Q: What does LAK on r2SCAN geometries give for an O atom (bonded to 3 In; 3.52 Å from the defect) at an O vacancy holding one H (charge -1; as H on metal; the missing O was bonded to 4 In; nearest metals In at 2.0 Å, In at 2.5 Å, In at 2.5 Å, Ga at 2.7 Å and In at 3.2 Å) in amorphous indium gallium zinc oxide with an atomic ratio of In:Ga:Zn = 10:1:1 (remark: such values missed their lab check; a learned potential made the glass; it may ionize in a larger cell; metals trap two of the electrons, and in HSE06 such forms are almost never as stable as charge +1; includes a lasting rearrangement of the glass)?
A: The ¹⁷O C_Q is 4.75 MHz.

Q: What does RPBE//rev-vdW-DF2 give for SiI₃N(CH₃)₂* → N(CH₃)₂* + SiI₃* on Si-terminated Mo₅Si₃(110) (remark: not checked against measurements)?
A: The ΔE_rxn (species adsorbed separately) is -0.67 eV.

Q: What does optB86b-vdW on r2SCAN geometries give for vacancy-assisted Na migration in Ni3 Si1 (Pm-3m) (replacing nickel, with a nickel-site vacancy as its partner) (remark: not checked against measurements; an upper bound; activation energies built on it missed their lab check)?
A: The activation energy for migration in three dimensions is 1.21 eV and the peak energy of the highest impurity–vacancy exchange step, measured from the most strongly bound impurity–vacancy pair is 1.20 eV.

Task: estimate the r2SCAN+rVV10 result for a single tin atom on the (111) face of platinum (remark: this method missed its lab check on barriers; the program warned about an electronic state).
Answer: E_a for hopping along the fast-diffusion direction 0.190 eV

Task: estimate the r2SCAN with semicore states result for a Ga atom (bonded to 4 O at 1.83 to 1.88 Å) in Ga-Zn-O in the amorphous phase (Ga:Zn at. ratio 5:1) (quenched sample no. 5, free of defects) (remark: such values missed their lab check; a learned potential made the glass).
Answer: C_Q (e²qQ/h) of ⁷¹Ga -8.2 MHz

Task: estimate the r2SCAN+rVV10//rev-vdW-DF2 result for the Al(CH₃)₃I* fragmentation step giving Al(CH₃)₂I* + CH₃* on an Mo(111) slab (remark: this method puts whole depositions too far uphill).
Answer: ΔE_rxn (species adsorbed separately) -1.83 eV

Q: What does r2SCAN ΔSCF on r2SCAN+rVV10 geometries give for a surface Hf atom (bonded to 6 O; 1.7 Å below the adsorbate-free surface's top heavy atom; one of 3 alike) beside reacted SiH2 (turned into H3OSi (with OH from the slab, on O)) on amorphous HfO2 with 6.7 OH per nm² (coverage 0.84 per nm²) (remark: its lab check passed, but had no case like this; one small patch, and a learned potential made the glass; other products may be lower; less sure for a transition metal in a compound)?
A: The initial-state term of ΔE_B(Hf 4f7/2) relative to the substrate line is -0.16 eV.

Q: What does r2SCAN+rVV10 + transition-state theory with a kT/h prefactor give for an N dangling bond with three Al back bonds close to the interface of Al₂O₃ on (0001) Al₀.₂₅Ga₀.₇₅N (1.1 Å into the Al0.25Ga0.75N from interface 2, the N face, (000-1), of Al0.25Ga0.75N against Al2O3, total charge 0, reaction: N-H + H′2 → N-H′ + HH′) (remark: one path at one site in one model; not checked against measurements)?
A: The log10 of the zero-point-energy-corrected forward reaction frequency in Hz (s⁻¹) at 125 °C is -10.5, the log10 of the zero-point-energy-corrected forward reaction frequency in Hz (s⁻¹) at 400 °C is -0.7, the log10(k_rev/s⁻¹) with zero-point energy correction at 125 °C is -10.5 and the log10(k_rev/s⁻¹) with zero-point energy correction at 400 °C is -0.7.

Task: estimate the B3LYP-D4/C-PCM with 12 explicit outer waters result for aqueous [Sn(C6H5O2)(H2O)2]⁺ (seesaw, singlet, ligand bound by 1 phenolic O and 1 phenolic OH, protonated at coordinated phenolic O; ligand, in any protonation state: catecholate).
Answer: d_mean(Sn–O_phenolic) 2.150 angstrom, mean bond length from Sn to the ligand's phenolic OH 2.470 Å, mean tin–oxygen distance for inner-sphere water ligands 2.364 angstrom, no. of H-bonds donated to outer H₂O 5 and n_HB accepted from outer-shell waters 3

Task: estimate the optB86b-vdW on r2SCAN geometries result for diffusion of interstitial Re in C1 Zr1 (Fm-3m) (remark: not checked against measurements).
Answer: activation energy for migration in three dimensions 0.31 eV and solution energy at the highest saddle point, relative to bulk Re 9.29 eV

Task: estimate the rev-vdW-DF2 result for Ti(CH3)Cl3 adsorbed on Al-terminated γ-TiAl(110) precovered with 8.8 CH3 per nm² (1.37 nm² cell) (remark: the surface itself rearranges; the layer has a lower arrangement that the search missed; the search may have missed a lower arrangement of the layer; may include a further rebuilding of the surface; the layer is metastable).
Answer: sum of net atomic Bader charges over the adsorbate -1.57 e, change in work function due to adsorption -0.25 eV and highest-frequency harmonic mode of the adsorbate 3065 cm-1

Task: estimate the rev-vdW-DF2//r2SCAN+rVV10 result for the reaction La* + 3 F* + NH3(g) → La vacancy + LaF2(NH2)(g) + HF(g) at a top La atom (originally bonded to 9 F) on LaF3(0001) (1.33 nm² cell) (remark: r2SCAN+rVV10 missed its lab check on which materials etch).
Answer: overall energy of reaction per atom etched 6.85 eV